Compound & Space group & System & Theory & Remark & Result \\
\hline
Si$_3$H$_8$ on Si-terminated tetragonal WSi$_2$(112) at an initial Si adatom coverage of 9.6 × 10¹⁴ cm⁻² & - & surface cell area 1.24 nm² & r2SCAN+rVV10//rev-vdW-DF2 & the same calculation in rev-vdW-DF2 missed its lab check on clean surfaces & adsorption energy E$_{ads}$ (negative = bound) -0.74 eV; adsorption energy relative to that on the clean surface (positive = destabilized) -0.22 eV \\
a-InGaZnO (In:Ga:Zn = 2:1:1) & - & In atom (with a share of the trapped electrons; neighbours O at 2.09, 2.13, 2.18 and 2.41 Å; nearest metal In at 2.86 Å; 1.47 Å from the defect) at an O vacancy (charge 0; the missing O was bonded to 3 In and 1 Ga; nearest metals In at 1.5 Å, In at 1.9 Å, Ga at 2.4 Å, In at 2.8 Å and Zn at 3.2 Å) & r2SCAN ΔSCF & not checked against measurements; a learned potential made the glass; includes a lasting rearrangement of the glass & In 3d core-level binding energy shift relative to the In average in the defect-free film -0.20 eV \\
bare NiSi (010) substrate (Pnma axes, b < a, c) & - & surface Si atom (bonded to 4 Ni and Si, and to Cl of the adsorbate; level with the adsorbate-free surface's top heavy atom) beside intact adsorbed WOCl4, 0.89 nm⁻² coverage & PBEsol ΔSCF on r2SCAN+rVV10 geometries & its lab check passed, but had no case like this; the thin slab distorts; the surface is metastable, as it has a lower form; at best metastable, as a reacted form is lower & Si 2p3/2 core-level binding energy (CLBE, Fermi-level reference, aligned to one measured peak) 100.01 eV; Si 2p3/2 core-level shift with respect to the substrate line 0.25 eV \\
InGaZnO4 & P2/m & Mg on Zn's site next to Sn on In's site, Ga and Zn ordered in rows, charge +1, on the In site with 6 O at 2.17 to 2.23 Å, atom: O with 1 Mg at 2.03 Å, 1 Sn at 2.08 Å and 2 In at 2.21 to 2.22 Å, 2.0 Å from the defect & r²SCAN & - & ground-state partial charge on oxygen from Bader analysis -1.34 e; Bader charge difference Δq of O (defective minus pristine crystal) -0.06 e \\